DFT results

Task: estimate the PBEsol with a finer k-mesh on r²SCAN+rVV10 geometries result for a shorted capacitor of polar (Pca21) Hf0.5Zr0.5O2 (111) between Ru(0001) electrodes (6 cation planes thick, ordered alloy, hcp Ru strained to fit the film, abrupt single-domain model, polarization counted from cubic fluorite, polarized from bottom to top, with one O vacancy just under cation plane 2 from the bottom (by its place in the cubic fluorite), on a site that is fourfold in the bulk, one per 45 Å², neutral cell) (remark: not checked against measurements).
Answer: vacancy formation energy (relative to O2 at 0 K, uncorrected) 5.76 eV

Task: estimate the RPBE on r²SCAN+rVV10 geometries result for a zero-bias junction of FE Hf0.5Zr0.5O2(001) (Pca2_1) with O-terminated RuO2(100) on both sides (8 cation planes thick, ordered alloy, rutile RuO2 strained to fit the film, abrupt single-domain model, polarization counted from cubic fluorite, polarized from bottom to top, with one O vacancy in the outermost layer at the top interface, one per 79 Å², neutral cell) (remark: not checked against measurements; an energy is sensitive to spin; the film became distorted at an interface).
Answer: vacancy formation energy (relative to O2 at 0 K, uncorrected) 2.13 eV

Task: estimate the PBEsol with a finer k-mesh on r²SCAN+rVV10 geometries result for a shorted capacitor of polar (Pca21) Hf0.5Zr0.5O2 (001) between Si-ended MoSi2(001) electrodes (8 cation planes thick, ordered alloy, tetragonal MoSi2 strained to fit the film, abrupt single-domain model, polarization counted from cubic fluorite, polarized from bottom to top, with one O vacancy in the outermost layer at the bottom interface, one per 53 Å², neutral cell) (remark: not checked against measurements).
Answer: vacancy formation energy (relative to O2 at 0 K, uncorrected) 3.94 eV

Q: What does PBEsol with a finer k-mesh on r²SCAN+rVV10 geometries give for a short-circuited Mo(110)/Hf0.5Zr0.5O2(001)/Mo(110) capacitor with a polar Pca2_1 film (8 cation planes thick, ordered alloy, bcc Mo strained to fit the film, abrupt single-domain model, polarization counted from cubic fluorite, polarized from bottom to top, with one O vacancy between cation planes 4 and 5 from the bottom, on a site that is threefold in the bulk, one per 79 Å², neutral cell) (remark: not checked against measurements)?
A: The vacancy formation energy (relative to O2 at 0 K, uncorrected) is 6.29 eV.

Q: What does spin-polarized r²SCAN+rVV10 on geometries relaxed without spin give for a zero-bias junction of FE Hf0.5Zr0.5O2(001) (Pca2_1) with Ti-terminated TiN(111) on both sides (8 cation planes thick, ordered alloy, rock-salt TiN strained to fit the film, abrupt single-domain model, polarization counted from cubic fluorite, polarized from bottom to top, with one O vacancy in the outermost layer at the bottom interface, one per 79 Å², neutral cell) (remark: not checked against measurements; the film became distorted at an interface)?
A: The vacancy formation energy (relative to O2 at 0 K, uncorrected) is 6.11 eV.

Task: estimate the PBEsol with a finer k-mesh on r²SCAN+rVV10 geometries result for the short-circuited Rh/o-Hf0.5Zr0.5O2/Rh heterostructure (polar Pca2_1 phase, all layers (111)-oriented) (6 cation planes thick, ordered alloy, fcc Rh strained to fit the film, abrupt single-domain model, polarization counted from cubic fluorite, polarized from bottom to top, with one O vacancy just under cation plane 2 from the bottom (by its place in the cubic fluorite), on a site that is fourfold in the bulk, one per 45 Å², neutral cell) (remark: not checked against measurements; the defect is spread over several sites).
Answer: vacancy formation energy (relative to O2 at 0 K, uncorrected) 4.41 eV